Computed values

Calculations on a CsNC(010) slab in Amm2, no. 38 (film 11.5 angstroms in thickness) with r2SCAN yield a mean nearest-neighbor separation of 1.869 Å, a film thickness measured between the outermost atomic centers of 8.877 Å and a minimum distance between any two atoms of 1.171 Å.

Calculations on a NbTaN2(100) slab in Imm2, no. 44 (film 5.9 angstroms in thickness) with PBEsol yield a mean nearest-neighbor separation of 2.099 Å, a film thickness measured between the outermost atomic centers of 4.223 Å and a minimum distance between any two atoms of 2.037 Å.